Simulation summary

HSE06-D3(BJ)//r²SCAN+rVV10 gives the reaction N-H* + CoCp(CO)2 → N-Co(CO)2* + CpH (first ligand exchange) on β-Si3N4(0001) with mixed NH2 (6.0 per nm²) and NH (6.0 per nm²) termination (1.50 nm² supercell) (remark: r2SCAN+rVV10 missed its lab check on barriers; the path ends above the lowest product, and the step's own rise may be far lower) a ΔE‡_overall, largest rise from any state to a subsequent one, desorption step included of 2.33 eV. binary-encounter-Bethe (BEB) theory on G0W0 levels//ωB97X-D3(BJ) gives gaseous MnCp(CO)2(NH3) (name: amminedicarbonyl(cyclopentadienyl)manganese) (remark: not checked against measurements) an electron-impact total ionization cross section (TICS) at 8 eV of 0.396 Å², an electron-impact total ionization cross section (TICS) at 10 eV of 1.31 Å², an electron-impact total ionization cross section (TICS) at 12 eV of 2.42 Å², an electron-impact total ionization cross section (TICS) at 15 eV of 4.69 Å², an electron-impact total ionization cross section (TICS) at 20 eV of 9.78 Å² and an electron-impact total ionization cross section (TICS) at 30 eV of 17.6 Å². r²SCAN+rVV10 predicts that a single Co atom adsorbed on the Cu(111) surface at 1/4 ML I coverage (remark: this method missed its lab check on metal adatoms; the added element's arrangement is assumed) has an adsorption energy relative to the free atom (negative = bound) of -3.811 eV. DFT (r2SCAN) predicts that V-doped SnO2 (P42/mnm, 4.17% of Sn sites substituted, 1.1×10²¹ cm⁻³) (neutral dopants in a periodic supercell, undoped r2SCAN lattice parameters, without SOC) (remark: not checked against measurements) has a CB group velocity divided by that of the pristine host, corrected for supercell folding and taken at the level one electron per impurity atom would reach of 0.89, a retained spectral weight (unfolded conduction band, at the level for 1 electron/dopant) of 93 %, a proportion of conduction-band wavefunction weight on V sites at EF assuming one electron per dopant of 2.0 % and a host CB weight on the substitution site before doping (at EF for one electron per dopant) of 2.2 %. RPBE on r²SCAN+rVV10 geometries gives a short-circuited SrVO3(001)/Hf0.5Zr0.5O2(001)/SrVO3(001) capacitor with a polar Pca2_1 film and SrO-terminated electrodes (8 cation planes thick, ordered alloy, cubic perovskite SrVO3 strained to fit the film, abrupt single-domain model, polarization counted from cubic fluorite) (remark: not checked against measurements; the electrode is strained by up to 6.8%; sensitive to spin) a normal component of the electric field within the film (negative if directed against the polarisation) of 4.3 MV/cm. ωB97M-V/C-PCM//B3LYP-D4 predicts that the aqueous cleavage of the Si-O bond of Si(OH)F2-OSiH3 (a cluster model of SiO2) by water (no further explicit waters, etchant at 1 mol/L, associative path) (remark: this method missed its lab check) has a ΔG(separated reactants → reactant complex) at 25 °C of 3.4 kJ mol⁻¹, a G(TS1) − G(separated reactants) for Si–O formation at 25 °C of 30.6 kJ mol⁻¹, a Gibbs free energy of the intermediate (adduct) relative to the separated reactants at 25 °C of 31.6 kJ mol⁻¹, a free-energy change from the separated reactants to the second transition state (Si–O bond scission accompanied by hydrogen transfer) at 25 °C of 121.3 kJ mol⁻¹ and a free energy of the product complex with respect to the isolated reactants at 25 °C of 20.9 kJ mol⁻¹. r²SCAN ΔSCF on r²SCAN+rVV10 geometries gives a Cl atom (bonded to Ta, and to 2 Mo of the surface; one of 2 alike) of intact adsorbed TaCl5 on clean Mo(110) (areal coverage of 0.89 per square nanometer) (remark: not checked against measurements; at best metastable, as a reacted form is lower) a ΔEB(Cl 2p3/2) + Φ(adsorbate-free surface), relative to the average over 5 Cl bonded to Ta in gaseous TaCl5 of -2.17 eV, an initial-state part of the Cl 2p3/2 shift (relative to Cl bonded to Ta in gaseous TaCl5, a mean over 5 such atoms, after adding the adsorbate-free surface's work function) of 0.38 eV and a final-state (screening) part of the Cl 2p3/2 shift (relative to Cl bonded to Ta in gaseous TaCl5, a mean over 5 such atoms, after adding the adsorbate-free surface's work function) of -2.55 eV. r²SCAN+rVV10 gives AlMe2(OiPr) adsorbed on bare Pd(111) (coverage 0.95 per nm², intact) (remark: this method missed its lab check; partly dissociated, with a bond stretched by over 18%; counts from the monomer, though the vapour can be largely dimers) a ΔE_ads (negative means binding) of -2.56 eV. r²SCAN with half a core hole predicts that an O atom (neighbours In at 2.06 Å (which has 5 O), In at 2.09 Å (6 O), In at 2.15 Å (6 O)) in amorphous In-Zn-O with In:Zn = 2:1 (quenched, defect-free, sample ID 7, 1 eV broadening applied, energy calibrant: measured ZnO peak) (remark: not checked against measurements; a learned potential made the glass) has a X-ray absorption cross-section σ at O K-edge peak 1 of 2 of 1.05 Mb and an O K-edge XANES peak height (absolute cross section, 2nd of 2 peaks) of 0.61 Mb. LDA on r²SCAN+rVV10 geometries gives a freestanding (111) membrane of 5 cation layers taken from the rhombohedral R3 polymorph of HfO2 (indexed on a 5.1 × 5.1 × 5.1 Å cell, 1 HF adsorbed on each face per 44 Å² cell, faces labelled by the as-cut polarization) (remark: not checked against measurements; the film left that phase as it relaxed, and what it became depends on the search) a slab energy in excess of the bulk crystal and free HF at 0 K, divided by the total area of both surfaces of 0.248 J m-2 and an E_form from bulk monoclinic P21/c and free molecular HF at 0 K of 251.2 meV per cation. hybrid DFT (HSE06) predicts that F on O's site next to La on Hf's site in HfSiO4 in I41/amd (charge -1, spin 1/2, about Cs symmetry, nucleus: O with 1 Si at 1.64 Å and 2 Hf at 2.12 to 2.17 Å, 2.88 Å from the atom with the most spin) (remark: this charge is never the stable one) has a ¹⁷O HFC principal value Aii (lowest in magnitude) of -58.0 MHz, a ¹⁷O principal hyperfine coupling constant (middle by magnitude) of -58.1 MHz, a ¹⁷O A-tensor eigenvalue of largest magnitude of -80.9 MHz and a core-polarization contribution to the ¹⁷O isotropic hyperfine coupling constant of 4.91 MHz. hybrid DFT (HSE06) gives Cr_Ge in rutile GeO2 in P42/mnm (charge -1, spin 3/2, about D2h symmetry, nucleus: O with 2 Ge at 1.84 to 1.86 Å and 1 Cr at 1.94 Å, 1.94 Å from the atom with the most spin, mean of 4 alike) a ¹⁷O HFC principal value Aii (lowest in magnitude) of 0.47 MHz, a ¹⁷O principal hyperfine coupling constant (middle by magnitude) of 3.95 MHz, a ¹⁷O A-tensor eigenvalue of largest magnitude of 5.56 MHz and a core-polarization contribution to the ¹⁷O isotropic hyperfine coupling constant of 0.18 MHz. TASK gives near-interface Ga_Hf in an a-HfO2/a-InGaZnO4 stack (at a depth of 1.7 Å in amorphous HfO2 from interface 2, 6-fold coordinated by O) (remark: one site in one model; involves a charge at which the stack's own anions bond to each other; the same calculation in HSE06 missed its lab check) an effective U for charge state 0 of -0.30 eV. rev-vdW-DF2 predicts that a bilayer of WSSe (S-W-Se from the bottom) on WSSe (Se-W-S from the bottom) sliding from AbA BcB to AbA CaC stacking (at +2% biaxial strain, sites lettered from the bottom, anions in capitals) (remark: not checked against measurements; sensitive to the choice of valence shells) has a formation energy of a shear domain wall within the FK model of 0.957 eV/nm, a FK-model line energy of a tensile stacking boundary of 1.512 eV/nm and a FK-model width of a tensile domain boundary of 5.92 nm. ωB97M-V/C-PCM//B3LYP-D4 gives aqueous-phase scission of the silicon–oxygen bond in Si(OH)F2-OSiH3 (a molecular model for SiO2) by HF (1 explicit waters beyond the reactants, c(etchant) = 1 mol/L, associative) (remark: this method missed its lab check) a ΔG(separated reactants → reactant complex) at 25 °C of 23.4 kJ mol⁻¹, a G(TS1) − G(separated reactants) for Si–F bond formation with H transfer at 25 °C of 55.0 kJ mol⁻¹, a free energy of intermediate 1 (adduct) at 25 °C with respect to the separated reactants of 55.3 kJ mol⁻¹, a Gibbs free energy change from the isolated reactants to the second transition state (hydrogen transfer) at 25 °C of 60.1 kJ mol⁻¹, a G_rel of intermediate 2 (adduct, 25 °C, reference: reactants at infinite separation) of 16.1 kJ mol⁻¹ and a Gibbs free energy of TS3 (2 H transfers) relative to the separated reactants at 25 °C of 61.3 kJ mol⁻¹. ωB97X-D3(BJ) predicts that the gas-phase protolysis Cu(P(CH3)3)Cp + N2H4 → Cu(P(CH3)3)(NH2NH) + CpH has a ΔS of reaction at 1 bar and 298 K of 26.9 J/(mol K) and a change in zero-point energy on reaction of -4.5 kJ mol⁻¹.